| Crystal | System | Method | Remark | Result |
|---|---|---|---|---|
| gas-phase dissociative electron attachment e⁻ + TiCl3(NEt2) → TiCl3⁻ + NEt2 | - | B2GP-PLYP-D3(BJ)//ωB97X-D3(BJ) | not checked against measurements | 0 K thermochemical threshold energy 1.44 eV |
| amorphous Al2O3 surface with an OH density of 7.2 nm⁻² | reaction O-H* + MoOCl4 → O-MoOCl3* + HCl at a full inhibitor layer of ethanol (bound by EtOH + OH* → C2H5O* + H2O; 5.4 per nm²), surface cell area 1.11 nm², p = 10 Pa | transition-state theory on rev-vdW-DF2//r2SCAN+rVV10 | not checked against measurements; an unconfirmed saddle; one patch of a glass that a learned potential made; the slab has a lower form; with estimated vibrations | log10 k_fwd (k_fwd in s⁻¹, adsorbed reactant) at 400 °C 8.8 |
| Q³ α-cristobalite SiO2(101) surface (4.9 SiOH nm⁻²) | band of the O-H stretch of weakly hydrogen-bonded OH bonded to Si (the higher in wavenumber of 2 such; 2 modes per cell) at the reacting site before the step O-HfCl3* + N2H4 → O-HfCl2(NHNH2)* + HCl (earlier: HfCl4 binds at O-H and loses Cl as HCl), 1.6 nm² supercell | DFT-PBEsol | - | ⟨d⟩ of the stretching bonds 0.978 Å |
| SiH2(OSiH3)⁺ formation from gas-phase (SiH3)2O (e⁻ + (SiH3)2O → SiH2(OSiH3)⁺ + H + 2e⁻) | - | PBE0-D3(BJ)//ωB97X-D3(BJ) | not checked against measurements | 0 K thermochemical threshold energy 10.91 eV |